cubic perovskite RbMgCl3, ε_biax = -0.5% in the (110) plane / PBEsol / elastic strain energy 0.336 meV atom⁻¹ / direction-averaged in-plane stress σ_ip (positive for tension) -0.355 GPa
corundum-type In2S3, ε_biax = -1% in the (11-20) plane / r2SCAN / elastic strain energy 1.658 meV atom⁻¹ / direction-averaged in-plane stress σ_ip (positive for tension) -1.216 GPa
Mg2SiO4 (space group P-3m1), +2.4% [11-20] uniaxial strain / r2SCAN / elastic strain energy 2.503 meV atom⁻¹ / σ (uniaxial, tension positive) 3.121 GPa
ordered Sn0.25Si0.75 (space group R-3m), ε_biax = -3% in the (0001) plane / HSE12s / elastic strain energy 25.86 meV atom⁻¹ / direction-averaged in-plane stress σ_ip (positive for tension) -6.380 GPa
AuAlS2 (space group P2/c), +1.5% [001] uniaxial strain / r2SCAN+rVV10 / elastic strain energy 1.610 meV atom⁻¹ / σ (uniaxial, tension positive) 1.835 GPa
SnGeSiO6 (space group P312), -3% biaxial strain in the (0001) plane / r2SCAN (remark: doubtful: two programs disagree under PBEsol) / elastic strain energy 30.38 meV atom⁻¹
KNaPb2Br6 (space group R3), +2.4% axial strain along [1-100] at fixed cross-section / BEEF-vdW / elastic strain energy 1.536 meV atom⁻¹ / σ (uniaxial, tension positive) 0.587 GPa
Ag2Al2STeSe2 (space group C2), ε_biax = +0.5% in the (001) plane / PET-OMAD-S (machine-learned potential) / elastic strain energy 0.255 meV atom⁻¹ / direction-averaged in-plane stress σ_ip (positive for tension) 0.340 GPa
Ba2IrZnO6 (space group Fm-3m), ε_biax = +2% in the (001) plane / PET-OMat-S (machine-learned potential) (remark: not the ground state) / elastic strain energy 4.803 meV atom⁻¹ / direction-averaged in-plane stress σ_ip (positive for tension) 2.616 GPa
Li2O (space group P42/mnm), ε_biax = +2% in the (001) plane / r2SCAN / elastic strain energy 2.583 meV atom⁻¹ / direction-averaged in-plane stress σ_ip (positive for tension) 2.886 GPa
wurtzite ZnSe (space group P63mc), +2% [1-100] uniaxial strain / PET-MAD-S 1.6 (machine-learned potential) / elastic strain energy 2.195 meV atom⁻¹ / σ (uniaxial, tension positive) 1.557 GPa
orthorhombic GeSe, ε_biax = -1.5% in the (001) plane / vdW-DF-cx / elastic strain energy 1.355 meV atom⁻¹ / direction-averaged in-plane stress σ_ip (positive for tension) -0.768 GPa
monoclinic Ba2BiTaO6, (100) in-plane biaxial strain of +3%, no out-of-plane cell relaxation / PET-OMat-S (machine-learned potential) / elastic strain energy 25.36 meV atom⁻¹ / direction-averaged in-plane stress σ_ip (positive for tension) 7.630 GPa
Bi2O2Te (space group I4/mmm), +2% [001] uniaxial strain / PET-MAD-S 1.6 (machine-learned potential) / elastic strain energy 2.097 meV atom⁻¹ / σ (uniaxial, tension positive) 1.649 GPa
Ba2OTe (space group P4/nmm), under +1.5% shear between [001] and [100] / PET-OMAD-S (machine-learned potential) / elastic strain energy 0.251 meV atom⁻¹ / stress in shear 0.168 GPa
GaAl3As3Sb (space group Cm), ε_biax = -0.5% in the (100) plane / SevenNet-l3i5 (machine-learned potential) / elastic strain energy 0.463 meV atom⁻¹ / direction-averaged in-plane stress σ_ip (positive for tension) -0.597 GPa